Computed values

Crystal & Symmetry & Method & Result \\
\hline
Al3 Ga1 Sr1 & I4mm, No. 107 & DFT-r2SCAN & CIE L* 81; a* value 0.00; CIELAB yellow-blue coordinate b* -4; C* (CIELAB color) 4 \\
Cu1 Y1 & Cmcm, No. 63 & DFT-r2SCAN & reflectivity (450 nm) 44 %; reflectivity (550 nm) 57 %; reflectivity (633 nm) 63 %; reflectivity (650 nm) 64 % \\